Calculated properties

compound  symmetry  system  functional  remark  κ<sub>lat</sub> at 300 K with boundary scattering (L = 20 nm) [W m⁻¹ K⁻¹]  κ<sub>lat</sub> at 300 K with boundary scattering (L = 100 nm) [W m⁻¹ K⁻¹]  κ<sub>lat</sub> at 300 K with boundary scattering (L = 1000 nm) [W m⁻¹ K⁻¹]
3C-SiC  F-43m  Br on C's site, charge +1, no free-carrier scattering, 1e20 defects/cm³  PBEsol (partly with r2SCAN force constants) + T-matrix and Boltzmann transport  the same calculation in r2SCAN missed its lab check on dopants that give free carriers; the defect's scattering is probably a little low; may not be converged in the phonon mesh; from a small supercell, whose images affect the defect strongly  28.4  58.9  91.3